Computed values

r2SCAN+rVV10 with HSE06 band edges gives an InGaO3(0001)/YOF(0001) heterostructure a valence band offset of InGaO3 with respect to YOF of -0.686 eV and a conduction band offset of InGaO3 with respect to YOF of -4.05 eV.

r2SCAN+rVV10 gives P41212 Ti5Si4(101) on Fm-3m PtSn2(110) an ideal work of separation of 2.30 J/m2, a shortest interatomic distance across the interface of 2.33 angstrom and a ΔΦ (Ti5Si4 relative to PtSn2) of -0.112 eV.

HSE06 + SOC predicts that a Ge/In0.25Al0.75P heterostructure grown on Ge(110) (remark: this method failed a lab check: barrier for electrons) has a conduction band offset of In0.25Al0.75P with respect to Ge of -0.0467 eV.

r2SCAN+rVV10 predicts that a bilayer with MoSi2N4 on top of MoSeS has an adhesion energy of 19.2 meV/Å², a van der Waals gap of 3.28 angstrom and a dipole-induced potential step at the interface of -0.153 eV.

r2SCAN+rVV10 with HSE06 band edges predicts that a Sb2Te(0001) contact to Ga2AsP(100) [zincblende (110)], fit 2 (remark: this method failed a lab check: a barrier's change between two metals on one substrate) has a Schottky barrier to the conduction band of 1.23 eV and a Schottky barrier to the valence band of 0.534 eV.

r2SCAN+rVV10 predicts that a bilayer with Mg(OH)2 on top of MoS2 has an adhesion energy of 15.2 meV/Å², a van der Waals gap of 2.40 angstrom and a dipole-induced potential step at the interface of -0.190 eV.

an estimate of the branch point (r2SCAN) predicts that alpha-Ga4GeO8 in C2/m has an E_CNL − EV of 3.05 eV.

r2SCAN+rVV10 gives Fm-3m Ni(110) on F-43m LiAlGe(110) a shortest interatomic distance across the interface of 2.42 angstrom and an interfacial dipole shift of 0.438 eV.